With r2SCAN meta-GGA, we obtain for the (001) face of Ni₃GeSi₂ (P2₁/m, no. 11) (7.9 Å slab) a surface energy of 1.83 J m-2.
With rev-vdW-DF2, we obtain for YTaN₂ (R-3m, no. 166) a density of states within about 0.4 eV of the Fermi energy of 0.332 states/eV per atom.
With SevenNet-l3i5 (machine-learned potential), we obtain for a neutral Ag-on-In antisite in MnAgIn2Se4 (I-42m) (32-atom cell, from the pure elements) a formation energy of 0.07 eV.
Calculations on a neutral Pd vacancy (site 1 of 4) in Pd9Cu2Zn (P4/mmm) (48-atom cell) with r2SCAN meta-GGA yield an average outward movement of the atoms coordinating the defect site of -0.056 Å and a largest host-atom relaxation distance of 0.083 Å.
With DFT-LDA, we obtain for a 2D sheet of ZrSn₃Se₈ (P2/m, no. 10) (1L nanosheet) (remark: doubtful: it includes the strain energy of another functional's geometry) an E_form of -0.50 eV per atom.
With r2SCAN+SOC, we obtain for the (101) face of RhPdBi₄ (P4/mmm, no. 123) (7.7 Å slab) a work function φ of 4.15 eV.
With DFT (PBEsol), we obtain for the (11-20) face of MgS₂ (R-3m, no. 166) (5.9 Å slab) an ionization potential (IP) of 4.81 eV.
With r2SCAN meta-GGA, we obtain for the (100) face of HfZr₅N₅ (C2/m, no. 12) (9.6 Å slab) an average nearest-neighbour interatomic distance of 2.192 Å, a distance between the top and bottom atomic planes of the slab of 8.158 Å and a minimum distance between any two atoms of 2.116 Å.
With HISS, we obtain for the (100) face of Cs₂Sb (Pnma, no. 62) (16.0 Å slab) an ionization potential (IP) of 1.41 eV.
Calculations on substitutional Ge on the Sn site (Ge_Sn) in MnCo₂Sn (P4/mmm, no. 123) (doped with 12.5% germanium) with DFT (PBEsol) yield a density of states within about 0.4 eV of the Fermi energy of 0.541 states/eV per atom, a degree of spin polarisation around EF of 33.01 %, a net magnetic moment of the simulation cell (spin only) of 40.01 Bohr magnetons and a maximum spin magnetic moment on a single atom of 3.187 Bohr magnetons.
With DFT (PBEsol), we obtain for the (101) face of europium(III) oxybromide (EuOBr) (P4/nmm, no. 129) (10.6 Å slab) a magnetic moment of 2.00 Bohr magnetons per atom.
With DFT (PBEsol), we obtain for VPd2Ag (P4/mmm) an E_form of -0.18 eV per atom.
With optB88-vdW, we obtain for Y₂Zn₄GaAl₃ (P-4m2, no. 115) a density of states within about 0.4 eV of the Fermi energy of 0.280 states/eV per atom.
With PET-OMAD-S (machine-learned potential), we obtain for Ca₂RuZn₆ (P-3m1, no. 164) a lowest q = 0 optical phonon frequency ν_opt (minus sign if imaginary) of 85.80 cm⁻¹.
With HSE06 hybrid DFT, we obtain for TiRu₂Ge (Fm-3m, no. 225) a calculated minimum vertical band gap of 0.917 eV.
With DFT (PBEsol), we obtain for Hf₄AlP (I422, no. 97) a density of states within about 0.2 eV of the Fermi energy of 0.415 states/eV per atom, a Hill shear modulus of 91.77 GPa, a modulus of elasticity (Hill average) of 225.8 GPa, an elastic constant C11 of 233.5 GPa, an elastic constant C12 of 92.40 GPa and an elastic constant C13 of 83.40 GPa.